Computed values

Within r²SCAN+rVV10 with HSE06 band edges, P6/mmm LaZn5(10-10) on F-43m AlAs(110) (remark: this method failed a lab check: a barrier's change between two metals on one substrate) is found to have a φBn of 0.64 eV and a φBp of 1.34 eV.
monolayer ZrS3 on ZrN(100) was studied in r²SCAN+rVV10 with HSE06 band edges (remark: the sheet didn't stay whole; this method failed a lab check: a barrier's change between two contacts, against spectra), where its φBn equals 0.328 eV and its φBp equals 1.696 eV.
Within r²SCAN with HSE06 band edges, TaRu on β-Ga2O3(010) (remark: this method failed its lab check) is found to have a φBn of 0.13 eV and a φBp of 4.06 eV.
P42/mnm MoO2(100) on Pnma InSbS3(001) was studied in r²SCAN+rVV10 with HSE06 band edges (remark: this method failed a lab check: a barrier's change between two metals on one substrate), where its φBn equals 1.38 eV and its φBp equals 0.77 eV.
Within r²SCAN+rVV10 with HSE06 band edges, P-31m Ta2N(10-10) on F-43m SiC(110) (remark: this method failed a lab check: a barrier's change between two metals on one substrate) is found to have a φBn of 0.88 eV and a φBp of 1.34 eV.
the ScAg4–Si(001) interface was studied in r²SCAN with HSE06 band edges (remark: this method failed its lab check), where its φBn equals 0.05 eV and its φBp equals 1.07 eV.
a cubic La(111) contact to ThSiO4(100) was studied in r²SCAN+rVV10 with HSE06 band edges (remark: this method failed a lab check: a barrier's change between two metals on one substrate), where its φBn equals 1.38 eV and its φBp equals 5.42 eV.
Within r²SCAN+rVV10 with HSE06 band edges, Pm-3m HoMg(100) on I41/a BaWO4(001) (remark: this method failed a lab check: a barrier's change between two metals on one substrate; 4f levels left out) is found to have a φBn of 0.93 eV and a φBp of 5.29 eV.
Within r²SCAN+rVV10 with HSE06 band edges, a Ni3Se2(11-20) contact to Mg2PN3(100) (remark: this method failed a lab check: a barrier's change between two metals on one substrate) is found to have a φBn of 3.22 eV and a φBp of 1.92 eV.
Within r²SCAN with HSE06 band edges, the ScNi2–Ga2AsP(001) interface (remark: this method failed its lab check) is found to have a φBn of 0.86 eV and a φBp of 0.95 eV.
the Ca2In–SiGe(110) interface was studied in r²SCAN with HSE06 band edges (remark: this method failed its lab check), where its φBn equals 0.58 eV and its φBp equals 0.46 eV.
Within r²SCAN with HSE06 band edges, the Y3Si5–Si(110) interface, with Se segregation (remark: this method failed its lab check) is found to have a φBn of 0.51 eV and a φBp of 0.61 eV.